According to transition-state theory on HSE06-D3(BJ)//r²SCAN+rVV10 with a CCSD(T) cluster correction, the etch step (*O)SiF3 + HF(g) + HF(g) → *OH + HF(g) + SiF4(g) (HF breaking the last Si-O back bond, with a second HF as the proton's relay; once the site has reacted with 2 HF) on amorphous SiO2 terminated with free OH groups at 1.4 per nm² (Si site, reactant r(Si-F) = 1.56, 1.57, 1.58 Å and r(Si-O) = 1.59 Å, rupture of the 1.59 Å bond, A_cell = 1.45 nm²) (remark: r2SCAN+rVV10 missed its lab check on barriers; a higher saddle may lie on the way; one patch of a glass that a learned potential made; one site of one small amorphous model; the surface is metastable, as it has a lower form) has a log10(k/s⁻¹) for barrier crossing from the adsorbed state at 25 °C of -9.0, a log10(k/s⁻¹) for barrier crossing from the adsorbed state at 250 °C of -0.2 and a log10(k/s⁻¹) for barrier crossing from the adsorbed state at 600 °C of 4.4.